First-principles data

| crystal | space group | case | method | remark | result |
|---|---|---|---|---|---|
| diamond (C) | - | point defect Ga_C, charge +1, spin 1, about C3v symmetry, nucleus: C with 4 C at 1.53 to 1.54 Å, 2.35 Å from the atom with the most spin, mean of 6 alike | hybrid DFT (HSE06) | probably depends on the cell's size | A_iso(¹³C) 6.59 MHz; dipolar ¹³C hyperfine coupling constant T (A∥ = a_iso + 2T) 2.64 MHz; spin density integrated over the atom's Voronoi cell 0.037 electrons; s-orbital spin population in the atom's PAW sphere 0.003 electrons; N_p↑ − N_p↓ in the atom's PAW sphere 0.027 electrons |
| 4H-SiC | P63mc | Ti_Si-Ga_Si pair, 4H polytype, charge 0, spin 1/2, on the hexagonal site of Si and the quasi-cubic site of Si, about Cs symmetry, nucleus: C with 4 Si at 1.87 to 1.89 Å, 2.99 Å from the atom with the most spin, mean of 2 alike | r2SCAN on HSE06 geometries | probably depends on the cell's size; in a test radical the isotropic part was over 25% off the all-electron value | A_iso(¹³C) 3.91 MHz; dipolar ¹³C hyperfine coupling constant T (A∥ = a_iso + 2T) 2.87 MHz |